Computed values

When a single interstitial Na atom in a-Ta₃₆Si₁₄N₅₀ (starting positions at the largest voids, after relaxation, mean over sites) is calculated with RPBE on r²SCAN geometries (remark: not checked against measurements; a learned potential made the glass; the glass settled further at some sites; an estimate, as the glass settled further at some sites), the heat of solution relative to bulk Na is 0.18 eV.
We ran DD-PBE0 on r²SCAN geometries on a single interstitial Sb atom in a-La₂O₃ (defect charge +2, EF at mid-gap, mean over cells (lowest-energy site in each)) (remark: not checked against measurements; a learned potential made the glass; the glass settled further in some cells; this method may prefer other sites) and found that its solution energy relative to a free Sb atom is -2.53 eV.
We ran PBEsol on r²SCAN geometries on antimony replacing aluminum in Ni-Al compound Ni₂Al₃ (No. 164) (most stable of the symmetry-inequivalent sites) (remark: not checked against measurements) and found that its dissolution energy of Sb with elemental bulk Sb and Al as reference states is 0.72 eV.
When indium replacing silicon in TiSi (titanium monosilicide) (No. 62) is calculated with PBEsol on r²SCAN geometries (remark: not checked against measurements), the dissolution energy of In with elemental bulk In and Si as reference states is 2.38 eV.
When one Ne atom in GeSe₂ with an amorphous structure (most favorable site in one cell, center to nearest glass atom 3.36 Å before insertion, shortest contact after insertion 3.37 Å for Ne–Se) is calculated with PBE0-D3(BJ) on r²SCAN+rVV10 geometries (remark: not checked against measurements; a learned potential made the glass), the E_sol (vs. free gas, < 0 if bound) is -0.07 eV.
We ran r²SCAN on bismuth replacing titanium in TiSi₂ (titanium disilicide) (No. 70) (chemical potentials bounded by the elemental phases or spontaneous vacancy formation, competing compounds not considered) (remark: not checked against measurements) and found that its defect formation energy of dissolved Bi, Ti-rich chemical potentials, bulk Bi reference is 6.34 eV and its defect formation energy of dissolved Bi, Si-rich chemical potentials, bulk Bi reference is 4.76 eV.
When vanadium replacing aluminum in Mo-Al compound Mo₃Al (No. 223) is calculated with PBEsol on r²SCAN geometries (remark: not checked against measurements), the dissolution energy of V with elemental bulk V and Al as reference states is 1.16 eV.
When a single interstitial Re atom in a-Mo₂C (starting positions at the largest voids, after relaxation, mean over sites) is calculated with PBEsol on r²SCAN geometries (remark: not checked against measurements; a learned potential made the glass), the heat of solution relative to bulk Re is 1.21 eV.